Computed values

According to SevenNet-l3i5 (machine-learned potential), Ag<sub>2</sub>PSe<sub>4</sub> in I-42m (remark: doubtful: it relaxed to a cell whose proportions differ from the given one's by over 8%) has a volume of 28.9 Å^3/atom. According to r²SCAN+SOC, RhAl3S6 in R-3 (+0.8% uniaxial strain along [0001]) has a strain energy of 0.395 meV atom⁻¹ and a uniaxial tensile stress (negative in compression) of 0.906 GPa. According to r2SCAN, SrZnSO<sub>5</sub> in C2/c has a wavenumber of the lowest-lying optical phonon at the Brillouin zone centre (negative if imaginary) of -268.6 cm^-1. At the PBEsol level, ScHf<sub>4</sub>Ti in Amm2 ((100) in-plane biaxial strain of -2.4%) shows a computed band-gap energy of 0.00 eV. According to PBEsol, Ta<sub>2</sub>Nb<sub>3</sub>WC<sub>6</sub> in P3m1 has a wavenumber of the lowest-lying optical phonon at the Brillouin zone centre (negative if imaginary) of 74.35 cm^-1. According to r²SCAN+D3(BJ), In2Sb2S3Se3 in R3m (remark: without LO-TO splitting) has a maximum zone-center phonon frequency (no LO-TO splitting) of 278 cm^-1. According to PBEsol, AuRhO<sub>2</sub> in P6<sub>3</sub>/mmc has a C<sub>13</sub> of 165.8 GPa, a C<sub>33</sub> of 379.7 GPa, a C<sub>44</sub> of 32.22 GPa, a Poisson's ratio (Hill) of 0.381, a speed of sound (longitudinal, polycrystalline) of 4.848 km s⁻¹ and a speed of sound (shear waves, polycrystal) of 2.123 km s⁻¹. At the PET-OMAD-S+D3(BJ) (machine-learned potential) level, ScAs<sub>3</sub>Te<sub>6</sub> in R3m shows a C<sub>44</sub> of 42.19 GPa and a Poisson's ratio (Hill) of 0.270. According to HSE06, Ti3Fe2Ga3 in P-62m has a bulk modulus B of 155 GPa. At the r²SCAN+D3(BJ) level, fluorite-type HgF<sub>2</sub> shows a wavenumber of the lowest-lying optical phonon at the Brillouin zone centre (negative if imaginary) of 204.9 cm^-1. At the HSE06 level, Ba<sub>2</sub>TaS<sub>2</sub>Se<sub>2</sub> in I4/mmm shows a near-Fermi-level density of states (DOS, window half-width ≈ 0.2 eV) of 0.407 states/eV per atom. According to PBEsol, KLiPdCl6 in P312 has a bulk modulus B of 15 GPa. At the HSE06 level, ordered Ga<sub>0.75</sub>Al<sub>0.25</sub>P in P-4m2 (+1.5% (001) biaxial strain, out-of-plane dimension fixed) shows a computed band-gap energy of 2.22 eV. At the LAK level, Mn<sub>2</sub>N in P6<sub>3</sub>/mmc (under an applied pressure of 2 GPa) shows a computed band-gap energy of 0.00 eV. According to r²SCAN+D3(BJ), KRbPdH2 in Cmcm has a computed band-gap energy of 1.29 eV. At the MACE-MPA-0 (machine-learned potential) level, Al<sub>2</sub>B<sub>2</sub>NAs<sub>3</sub> in Cm shows a G<sub>H</sub> of 22.41 GPa, a polycrystalline Young's modulus (Hill) of 58.72 GPa, a Poisson's ratio (Hill) of 0.310, a speed of sound (longitudinal, polycrystalline) of 4.565 km s⁻¹, a speed of sound (shear waves, polycrystal) of 2.394 km s⁻¹ and a Debye temperature from elastic constants of 311.9 K.